When AlNbB (space group Cmcm) is calculated with r2SCAN, the G is 132 GPa and the E-modulus is 322 GPa.
When Ti2RhIrBi2 (space group I-42d) is calculated with r2SCAN+D4, the heat of formation is -0.58 eV atom⁻¹.